Relaxed structures from a DFT study of Be on Si's site next to Cl on C's site in SiC (P63mc)

They can include metastable forms and reference structures, such as a clean host or a free molecule. Learned potentials proposed many of the starting structures, and made any amorphous part.

A periodic cell (BeC79ClSi79, charge -1), relaxed in HSE06:
160
Lattice="-6.1558 10.6622 0 7.6948 -2.6655 -10.0772 -12.3116 -5.3311 0" pbc="T T T"
Si 0.023 -0.035 -10.073
Si 1.575 2.659 -10.071
Si 0.002 5.343 -10.07
Si 1.594 -2.677 -10.039
Si 4.562 -2.665 -10.037
Si -1.299 2.518 -9.978
Be -4.937 2.472 -9.946
Si -3.078 6.016 -9.82
C -6.152 -5.319 -8.19
C -3.076 -5.333 -8.19
C -7.697 -2.664 -8.189
C -4.616 -2.66 -8.192
C -1.542 -2.666 -8.189
C 1.501 -2.634 -8.152
C 4.656 -2.633 -8.151
C -9.235 -0.001 -8.187
C -6.162 -0.005 -8.19
C -3.076 -0.001 -8.189
C 0 0.006 -8.184
C 3.077 0.002 -8.186
C -4.634 2.648 -8.172
C -10.768 2.663 -8.188
C -7.697 2.661 -8.189
C -1.528 2.657 -8.17
C 1.543 2.667 -8.183
C -6.151 5.331 -8.191
C -0.001 5.334 -8.183
C -3.078 5.295 -8.116
Si -4.618 -6.222 -7.57
Si -3.077 -3.553 -7.574
Si -0.003 -3.553 -7.556
Si -6.154 -3.547 -7.57
Si -7.693 -0.887 -7.56
Si -4.62 -0.881 -7.57
Si -1.541 -0.89 -7.561
Si 4.625 -0.879 -7.552
Si -9.229 1.78 -7.561
Si -6.145 1.781 -7.561
Si -3.118 1.78 -7.572
Si 3.083 1.775 -7.554
Si -7.685 4.437 -7.572
Si -4.624 4.402 -7.571
Si 1.541 4.447 -7.553
Si -3.079 7.134 -7.619
Si 1.531 -0.884 -7.541
Si 0.018 1.766 -7.533
Si -1.54 4.446 -7.546
Si 0.005 7.122 -7.545
C -7.705 -6.213 -5.661
C -9.235 -3.553 -5.662
C -6.156 -3.55 -5.673
C -3.077 -3.554 -5.673
C -10.772 -0.888 -5.658
C -7.696 -0.89 -5.663
C -4.616 -0.878 -5.672
C -1.537 -0.889 -5.664
C 1.537 -0.879 -5.65
C -12.31 1.776 -5.651
C -9.235 1.776 -5.661
C -6.162 1.772 -5.657
C -3.071 1.779 -5.666
C 0.002 1.777 -5.65
C -10.775 4.441 -5.671
C -7.687 4.435 -5.671
C -4.619 4.446 -5.663
C -1.533 4.441 -5.655
C -6.156 7.104 -5.66
C -3.079 7.123 -5.671
Si -6.172 -5.337 -5.07
Si -4.617 -2.648 -5.078
Si -4.617 2.671 -5.053
Si -9.22 5.321 -5.085
Si -3.082 5.346 -5.055
Si -9.238 -5.327 -5.028
Si -10.77 -2.664 -5.031
Si -7.699 -2.665 -5.039
Si -1.531 -2.667 -5.049
Si -12.311 0.001 -5.03
Si -9.232 0 -5.035
Si -6.159 0.004 -5.039
Si -3.074 0.008 -5.043
Si -0.001 -0.002 -5.028
Si -10.774 2.662 -5.035
Si -7.692 2.658 -5.042
Si -1.542 2.667 -5.033
Si -6.147 5.329 -5.045
Si -4.61 7.996 -5.044
Si -1.549 7.996 -5.04
C -7.698 -2.672 -3.159
C -4.616 -2.655 -3.173
C -6.152 -0.003 -3.154
C -3.08 -0.001 -3.156
C -13.851 2.67 -3.152
C -4.615 2.671 -3.164
C -12.326 5.322 -3.175
C -9.219 5.322 -3.173
C -3.077 5.334 -3.156
C -7.692 7.994 -3.159
C -9.235 -5.333 -3.147
C -10.773 -2.667 -3.145
C -12.309 0.001 -3.143
C -9.23 -0.001 -3.146
C -0.006 0 -3.143
C -10.772 2.668 -3.145
C -7.691 2.664 -3.149
C -1.539 2.665 -3.146
C -6.156 5.329 -3.15
C -4.62 7.997 -3.149
Si -10.78 6.213 -2.808
Si -10.774 -4.446 -2.509
Si -7.705 -4.444 -2.48
Si -12.312 -1.777 -2.513
Si -9.231 -1.78 -2.51
Si -6.173 -1.778 -2.519
Si -3.065 -1.774 -2.522
Si -13.852 0.892 -2.517
Si -10.769 0.887 -2.509
Si -7.688 0.882 -2.506
Si -4.617 0.9 -2.523
Si -1.545 0.89 -2.501
Si -12.319 3.546 -2.48
Si -9.231 3.537 -2.526
Si -15.39 3.553 -2.515
Si -6.149 3.551 -2.522
Si -3.079 3.558 -2.522
Si -7.682 6.224 -2.531
Si -4.611 6.222 -2.523
Si -6.153 8.886 -2.516
C -6.212 -1.773 -0.658
C -4.619 0.935 -0.65
C -9.176 8.893 -0.658
C -10.79 -4.448 -0.62
C -12.31 -1.774 -0.622
C -9.233 -1.779 -0.62
C -13.856 0.878 -0.624
C -10.762 0.888 -0.619
C -7.682 0.882 -0.617
C -1.554 0.896 -0.613
C -15.394 3.549 -0.624
C -12.327 3.525 -0.625
C -9.221 3.528 -0.626
C -6.154 3.558 -0.623
C -3.077 3.56 -0.625
C -13.875 6.208 -0.625
Cl -10.819 6.183 -0.611
C -7.673 6.218 -0.626
C -4.609 6.222 -0.625
C -6.156 8.881 -0.621
Si -10.771 -2.668 -0.006
Si -7.695 -2.71 -0.008
Si -15.382 -0.002 -0.002
Si -12.308 0.004 -0.007
Si -9.222 -0.005 -0.002
Si -0.018 0.005 -0.001
Si -16.923 2.672 0
Si -13.839 2.664 -0.011
Si -10.813 2.673 0
Si -4.611 2.673 -0.004
Si -1.539 2.666 -0.004
Si -15.383 5.338 -0.01

A periodic cell (BeC79ClSi79, charge +1), relaxed in HSE06:
160
Lattice="-6.1558 10.6622 0 7.6948 -2.6655 -10.0772 -12.3116 -5.3311 0" pbc="T T T"
Si -0.006 -5.328 -10.072
Si -4.615 -2.666 -10.073
Si -1.539 -2.665 -10.075
Si 3.081 0.003 -10.073
Si -6.148 -5.308 -10.038
Si -3.085 -5.307 -10.036
C -6.164 -5.316 -8.186
C -3.069 -5.313 -8.184
C -7.699 -2.666 -8.192
C -4.618 -2.665 -8.19
C -1.536 -2.652 -8.188
C 1.526 -2.661 -8.192
C 4.593 -2.66 -8.196
C -9.228 -0.014 -8.194
C -6.152 0 -8.189
C -3.077 -0.001 -8.189
C 0.001 0.005 -8.189
C 3.076 -0.005 -8.185
Cl -10.774 2.734 -8.204
C -7.671 2.672 -8.193
C -4.604 2.669 -8.193
C -1.538 2.654 -8.193
C 1.54 2.671 -8.186
C -6.156 5.327 -8.185
C -3.081 5.331 -8.189
C -0.008 5.313 -8.194
Si -6.158 -3.571 -7.566
Si -3.071 -3.564 -7.568
Si -0.012 -3.555 -7.561
Si -7.667 -0.921 -7.553
Si -4.61 -0.899 -7.56
Si -1.536 -0.886 -7.559
Si 1.537 -0.883 -7.559
Si 4.646 -0.857 -7.551
Si -6.113 1.775 -7.554
Si -3.076 1.768 -7.559
Si 0.003 1.773 -7.558
Si 3.081 1.772 -7.559
Si -4.625 4.444 -7.556
Si -1.568 4.408 -7.556
Si -3.121 7.107 -7.558
Si 1.54 4.43 -7.539
Si -7.724 4.476 -7.548
Be -4.616 -5.825 -7.415
Si -8.962 1.629 -7.447
Si -0.272 6.959 -7.45
C -7.692 -6.219 -5.659
C -9.233 -3.553 -5.665
C -6.158 -3.555 -5.665
C -3.079 -3.554 -5.667
C -10.772 -0.885 -5.656
C -7.694 -0.891 -5.661
C -4.619 -0.89 -5.666
C -1.538 -0.887 -5.66
C 1.538 -0.887 -5.66
C -6.152 1.778 -5.662
C -3.078 1.777 -5.665
C 0.001 1.778 -5.661
C -7.696 4.444 -5.655
C -4.617 4.443 -5.662
C -1.54 4.442 -5.665
C -6.158 7.108 -5.665
C -3.08 7.108 -5.666
C -12.325 1.768 -5.647
C -9.219 1.769 -5.645
C -10.772 4.458 -5.647
Si -1.549 -2.671 -5.052
Si -3.083 -0.003 -5.05
Si -10.772 2.715 -5.054
Si -6.135 -5.338 -5.042
Si -7.688 -2.674 -5.038
Si -4.618 -2.672 -5.047
Si -12.313 -0.019 -5.014
Si -9.23 -0.019 -5.013
Si -6.151 -0.003 -5.037
Si -0.001 -0.001 -5.045
Si 3.085 0 -5.048
Si -7.673 2.685 -5.019
Si -4.612 2.668 -5.037
Si -1.541 2.664 -5.044
Si 1.543 2.662 -5.043
Si -9.254 5.325 -5.043
Si -6.16 5.332 -5.04
Si -3.083 5.33 -5.037
Si -4.622 7.996 -5.049
Si -1.559 8.015 -5.023
C -9.225 -5.332 -3.158
C -10.77 -2.655 -3.158
C -4.619 -2.666 -3.153
C -3.089 -0.002 -3.16
C -10.773 2.659 -3.162
C -1.541 2.676 -3.16
C -3.077 5.332 -3.151
C -7.702 7.991 -3.16
C -4.61 7.991 -3.159
C -7.696 -2.665 -3.149
C -12.313 -0.002 -3.142
C -9.233 0 -3.141
C -6.158 0 -3.15
C 0 0.002 -3.129
C -13.851 2.665 -3.145
C -7.693 2.667 -3.142
C -4.617 2.666 -3.15
C -12.315 5.335 -3.143
C -9.229 5.334 -3.143
C -6.154 5.332 -3.149
Si -10.741 -4.422 -2.559
Si -1.572 0.909 -2.561
Si -6.158 8.851 -2.568
Si -7.686 -4.44 -2.519
Si -12.312 -1.778 -2.511
Si -9.228 -1.776 -2.511
Si -6.156 -1.779 -2.52
Si -3.085 -1.781 -2.532
Si -13.852 0.888 -2.514
Si -10.772 0.891 -2.515
Si -7.693 0.89 -2.515
Si -4.624 0.891 -2.522
Si -15.387 3.556 -2.526
Si -12.307 3.559 -2.522
Si -9.236 3.558 -2.522
Si -6.154 3.557 -2.514
Si -3.082 3.557 -2.517
Si -10.772 6.218 -2.522
Si -7.698 6.213 -2.522
Si -4.616 6.214 -2.523
C -1.564 0.904 -0.651
C -6.156 8.86 -0.651
C -10.75 -4.427 -0.649
C -12.312 -1.776 -0.625
C -9.236 -1.777 -0.625
C -6.159 -1.777 -0.624
C -13.851 0.888 -0.624
C -10.773 0.889 -0.624
C -7.695 0.891 -0.624
C -4.618 0.889 -0.625
C -15.386 3.554 -0.628
C -12.309 3.553 -0.626
C -9.234 3.553 -0.627
C -6.154 3.556 -0.621
C -3.077 3.552 -0.629
C -13.852 6.221 -0.621
C -10.772 6.221 -0.625
C -7.693 6.221 -0.622
C -4.617 6.221 -0.625
C -9.238 8.884 -0.631
Si -0.001 0.006 -0.424
Si -6.162 0 -0.004
Si -3.093 -0.009 -0.017
Si -16.91 2.659 -0.017
Si -13.841 2.661 -0.003
Si -10.771 2.663 0
Si -7.695 2.667 -0.001
Si -15.376 5.324 -0.013
Si -12.309 5.331 -0.006
Si -9.237 5.327 -0.008
Si -6.155 5.331 0
Si -3.075 5.326 -0.002
Si -10.783 7.993 -0.005
Si -7.714 7.99 -0.019

A periodic cell (BeC79ClSi79, charge +1), relaxed in HSE06:
160
Lattice="-6.1558 10.6622 0 7.6948 -2.6655 -10.0772 -12.3116 -5.3311 0" pbc="T T T"
Si -0.016 -5.374 -10.074
Si 1.525 -2.632 -10.072
Si 4.632 -2.62 -10.073
Si -9.225 0.006 -10.075
Si -3.124 0.01 -10.074
Si 0.021 -0.026 -10.072
Si 3.086 0.006 -10.076
Si 1.587 2.66 -10.071
Si 0.017 5.342 -10.06
Si -1.265 2.505 -9.959
Si -3.081 5.65 -9.96
Be -4.971 2.463 -9.928
C -6.155 -5.328 -8.192
C -3.076 -5.33 -8.192
C -7.695 -2.664 -8.19
C -4.615 -2.662 -8.192
C -1.536 -2.662 -8.189
C 1.538 -2.662 -8.186
C 4.617 -2.662 -8.188
C -9.234 0.001 -8.188
C -6.16 0.001 -8.19
C -3.077 0.001 -8.188
C 0.002 0 -8.185
C 3.077 0.002 -8.189
C -10.774 2.665 -8.19
C -7.698 2.663 -8.189
C -4.629 2.66 -8.168
C -1.53 2.662 -8.165
C 1.544 2.665 -8.184
C -6.156 5.334 -8.188
C -3.078 5.342 -8.165
C 0.004 5.335 -8.184
Si -4.615 -6.22 -7.57
Si -3.076 -3.552 -7.572
Si -0.004 -3.558 -7.558
Si -6.155 -3.549 -7.57
Si -7.69 -0.885 -7.559
Si -4.622 -0.88 -7.57
Si -1.545 -0.888 -7.558
Si 4.617 -0.881 -7.562
Si -9.229 1.78 -7.559
Si -6.147 1.783 -7.555
Si -3.121 1.775 -7.565
Si 3.088 1.778 -7.551
Si -7.692 4.435 -7.57
Si -4.641 4.408 -7.565
Si 1.55 4.446 -7.55
Si 0.006 7.117 -7.551
Si 1.542 -0.885 -7.549
Si 0.026 1.763 -7.522
Si -1.523 4.453 -7.546
Si -3.08 7.138 -7.524
C -7.705 -6.224 -5.673
C -9.232 -3.554 -5.659
C -6.157 -3.552 -5.673
C -3.076 -3.551 -5.672
C -10.773 -0.888 -5.66
C -7.696 -0.889 -5.662
C -4.617 -0.874 -5.672
C -1.538 -0.887 -5.661
C 1.538 -0.887 -5.66
C -12.313 1.779 -5.66
C -9.236 1.778 -5.662
C -6.162 1.775 -5.653
C -3.072 1.779 -5.663
C -10.773 4.442 -5.673
C -7.684 4.438 -5.672
C -4.614 4.448 -5.664
C -1.539 4.444 -5.663
C -6.156 7.11 -5.662
C 0.005 1.777 -5.647
C -3.079 7.113 -5.65
Si -6.174 -5.34 -5.082
Si -4.618 -2.644 -5.093
Si -9.217 5.322 -5.093
Si -9.236 -5.329 -5.033
Si -10.766 -2.662 -5.029
Si -7.696 -2.663 -5.037
Si -1.536 -2.662 -5.046
Si -12.309 0.003 -5.034
Si -9.233 0.001 -5.038
Si -6.161 0.005 -5.043
Si -3.075 0.009 -5.045
Si 0.001 -0.003 -5.032
Si -13.849 2.667 -5.03
Si -10.772 2.664 -5.038
Si -7.694 2.66 -5.043
Si -4.618 2.666 -5.048
Si -1.541 2.666 -5.036
Si -6.148 5.332 -5.045
Si -3.081 5.33 -5.036
Si -4.621 8 -5.032
C -9.233 -5.333 -3.152
C -4.616 -2.648 -3.173
C -3.079 0.003 -3.151
C -13.852 2.67 -3.151
C -7.694 2.669 -3.15
C -4.615 2.668 -3.152
C -12.33 5.322 -3.181
C -9.22 5.325 -3.173
C -6.155 5.331 -3.151
C -3.077 5.332 -3.151
C -10.77 -2.665 -3.146
C -7.693 -2.667 -3.146
C -12.311 0.003 -3.149
C -9.234 0.001 -3.149
C -6.154 0.001 -3.15
C 0 0 -3.147
C -10.774 2.67 -3.146
C -1.537 2.669 -3.149
C -7.695 7.998 -3.145
C -4.619 7.998 -3.147
Si -10.783 6.215 -2.875
Si -10.769 -4.443 -2.514
Si -7.707 -4.443 -2.483
Si -12.308 -1.773 -2.518
Si -9.233 -1.776 -2.512
Si -6.17 -1.768 -2.532
Si -3.069 -1.765 -2.535
Si -13.85 0.892 -2.515
Si -10.773 0.89 -2.514
Si -7.698 0.888 -2.527
Si -4.617 0.895 -2.524
Si -1.535 0.895 -2.522
Si -12.318 3.546 -2.482
Si -9.234 3.539 -2.532
Si -15.388 3.556 -2.514
Si -6.151 3.553 -2.524
Si -3.076 3.557 -2.52
Si -7.681 6.223 -2.535
Si -4.611 6.222 -2.522
Si -6.15 8.889 -2.516
C -10.785 -4.444 -0.624
C -12.307 -1.772 -0.625
C -9.228 -1.773 -0.621
C -6.169 -1.759 -0.627
C -13.856 0.88 -0.624
C -10.767 0.893 -0.622
C -7.7 0.887 -0.63
C -4.618 0.893 -0.624
C -1.534 0.898 -0.627
C -12.325 3.539 -0.625
C -9.226 3.536 -0.627
C -15.393 3.554 -0.625
C -6.153 3.554 -0.624
C -3.077 3.554 -0.625
C -13.872 6.218 -0.625
Cl -10.837 6.184 -0.605
C -7.673 6.223 -0.627
C -4.606 6.224 -0.627
C -9.221 8.903 -0.628
C -6.159 8.884 -0.623
Si -12.309 -5.327 0
Si -13.844 -2.654 -0.004
Si -10.77 -2.666 -0.006
Si -15.38 -0.001 -0.001
Si -12.31 0.006 -0.006
Si -9.242 -0.004 0
Si -13.841 2.666 -0.01
Si -15.385 5.341 -0.01

A periodic cell (BeC79ClSi79, net moment 1 μB), relaxed in HSE06:
160
Lattice="-6.1558 10.6622 0 7.6948 -2.6655 -10.0772 -12.3116 -5.3311 0" pbc="T T T"
Si 1.547 -2.649 -10.063
Si 4.612 -2.636 -10.063
Si 0.02 -0.027 -10.074
Si 1.58 2.659 -10.072
Si 0.011 5.341 -10.067
Si -1.292 2.517 -9.975
Be -4.945 2.47 -9.941
Si -3.079 5.889 -9.87
C -6.153 -5.325 -8.191
C -3.075 -5.332 -8.192
C -7.696 -2.665 -8.19
C -4.615 -2.662 -8.192
C -1.537 -2.665 -8.19
C 1.524 -2.653 -8.173
C 4.633 -2.652 -8.174
C -9.234 0 -8.188
C -6.161 -0.003 -8.19
C -3.076 -0.001 -8.189
C 0.002 0.002 -8.186
C 3.077 0.001 -8.189
C -10.771 2.664 -8.19
C -7.697 2.662 -8.19
C -4.63 2.654 -8.171
C -1.529 2.659 -8.17
C 1.544 2.665 -8.185
C -6.152 5.331 -8.191
C 0.001 5.333 -8.185
C -3.077 5.321 -8.129
Si -4.615 -6.221 -7.57
Si -3.076 -3.553 -7.573
Si -0.002 -3.557 -7.558
Si -6.154 -3.548 -7.57
Si -7.691 -0.886 -7.56
Si -4.62 -0.881 -7.57
Si -1.543 -0.889 -7.56
Si 4.621 -0.882 -7.559
Si -9.228 1.779 -7.561
Si -6.144 1.782 -7.56
Si -3.119 1.778 -7.569
Si 3.086 1.776 -7.554
Si -7.687 4.436 -7.572
Si -4.631 4.403 -7.568
Si 1.546 4.446 -7.553
Si -3.079 7.133 -7.553
Si 1.537 -0.887 -7.548
Si 0.021 1.765 -7.53
Si -1.531 4.448 -7.546
Si 0.005 7.118 -7.55
C -7.704 -6.22 -5.669
C -9.233 -3.554 -5.662
C -6.156 -3.551 -5.673
C -3.075 -3.553 -5.673
C -10.772 -0.888 -5.66
C -7.695 -0.89 -5.663
C -4.616 -0.877 -5.672
C -1.537 -0.888 -5.664
C 1.538 -0.885 -5.657
C -12.311 1.778 -5.657
C -9.235 1.777 -5.663
C -6.162 1.773 -5.656
C -3.071 1.779 -5.665
C 0.004 1.777 -5.65
C -10.773 4.441 -5.672
C -7.685 4.437 -5.672
C -4.616 4.447 -5.663
C -1.535 4.443 -5.659
C -6.155 7.107 -5.662
C -3.078 7.119 -5.654
Si -6.171 -5.338 -5.075
Si -4.617 -2.647 -5.084
Si -4.617 2.668 -5.05
Si -9.218 5.322 -5.088
Si -9.236 -5.329 -5.032
Si -10.768 -2.663 -5.031
Si -7.697 -2.665 -5.039
Si -1.533 -2.665 -5.048
Si -12.309 0.001 -5.033
Si -9.232 0 -5.038
Si -6.16 0.004 -5.043
Si -3.074 0.008 -5.045
Si 0 -0.002 -5.032
Si -13.853 2.667 -5.032
Si -10.772 2.663 -5.037
Si -7.692 2.659 -5.044
Si -1.541 2.666 -5.035
Si -6.147 5.33 -5.046
Si -3.081 5.336 -5.044
Si -4.616 7.999 -5.036
C -9.233 -5.333 -3.151
C -7.695 -2.67 -3.154
C -4.615 -2.652 -3.172
C -6.153 -0.001 -3.153
C -3.078 0.001 -3.154
C -13.85 2.67 -3.151
C -7.692 2.667 -3.151
C -4.614 2.668 -3.158
C -12.327 5.322 -3.179
C -9.219 5.323 -3.174
C -6.155 5.33 -3.151
C -3.076 5.333 -3.153
C -7.692 7.995 -3.153
C -10.771 -2.666 -3.147
C -12.31 0.002 -3.147
C -9.232 0 -3.149
C -0.002 0 -3.146
C -10.773 2.669 -3.146
C -1.537 2.668 -3.149
C -4.619 7.997 -3.148
Si -10.78 6.213 -2.829
Si -10.77 -4.444 -2.513
Si -7.705 -4.444 -2.483
Si -12.309 -1.775 -2.516
Si -9.231 -1.778 -2.512
Si -6.172 -1.774 -2.527
Si -3.066 -1.77 -2.53
Si -13.85 0.892 -2.516
Si -10.771 0.889 -2.512
Si -7.693 0.886 -2.519
Si -4.616 0.896 -2.524
Si -1.538 0.893 -2.514
Si -12.318 3.546 -2.481
Si -9.232 3.538 -2.529
Si -15.388 3.555 -2.514
Si -6.15 3.552 -2.523
Si -3.077 3.557 -2.521
Si -7.681 6.223 -2.533
Si -4.611 6.221 -2.522
Si -6.151 8.887 -2.516
C -10.786 -4.446 -0.623
C -12.307 -1.772 -0.624
C -9.231 -1.776 -0.621
C -6.199 -1.759 -0.646
C -13.856 0.878 -0.624
C -10.764 0.891 -0.621
C -7.695 0.889 -0.626
C -4.618 0.908 -0.636
C -1.538 0.902 -0.622
C -12.326 3.53 -0.625
C -9.223 3.532 -0.627
C -15.392 3.551 -0.624
C -6.153 3.555 -0.624
C -3.077 3.556 -0.626
C -13.872 6.213 -0.627
Cl -10.824 6.184 -0.611
C -7.673 6.221 -0.627
C -4.608 6.222 -0.626
C -9.188 8.907 -0.646
C -6.156 8.883 -0.622
Si -13.845 -2.657 -0.004
Si -10.769 -2.667 -0.007
Si -7.702 -2.71 -0.004
Si -15.382 -0.002 -0.002
Si -12.309 0.005 -0.007
Si -9.234 -0.004 -0.002
Si -0.004 0.005 -0.001
Si -16.92 2.671 0
Si -13.839 2.665 -0.011
Si -10.815 2.675 0
Si -4.61 2.67 -0.002
Si -15.381 5.34 -0.011
